First-principles data

A neutral O interstitial in SrAuP (I-4m2) (30-atom cell) was studied in SOGGA, where its density of states within about 0.4 eV of the Fermi level equals 0.219 states/eV per atom. Ga3NP2 (I-4m2) was studied in PET-OMat-S (machine-learned potential), where its volume equals 17 Å³ per atom. Within r²SCAN, the (11-20) InGa4P2Sb3 surface (R3m) (thickness t = 8.4 Å) is found to have an ionization potential of 5.0 eV. The (11-20) surface of Mg4PtSi2 (R-3m) (11.0 Å film) was studied in r²SCAN+SOC, where its density of states within about 0.2 eV of the Fermi level equals 0.424 states/eV per atom. Within r²SCAN, Cr substituting for Fe in H4FeO2Br2 (C2/m) (1 in 5) (remark: doubtful: the run may have ended in a false, metastable or unconverged electronic or spin state) is found to have a lattice constant a of 7.829 Å, a lattice constant b of 8.742 Å, a lattice constant c of 3.794 Å, a mean distance from the doped site to its 2 nearest neighbours of 2.024 Å and a change in volume per atom of -0.230 %. Within r²SCAN+rVV10, Re substituting for Sn in Cu2ZnSnS4 (I-42m) (1 in 5) is found to have a net spin moment of the cell of 1 μB and a largest spin moment on one atom of 0.492 μB. Ca5P3H (P6_3/mcm) was studied in N12-SX, where its calculated widest gap near the Fermi level equals 1.289 eV and its calculated gap between filled and empty levels equals 1.289 eV. Within r²SCAN, Ti4Ag2Al9Fe (Cm) (well-separated dopants) is found to have a shortest distance between the two Fe atoms of 4.846 Å.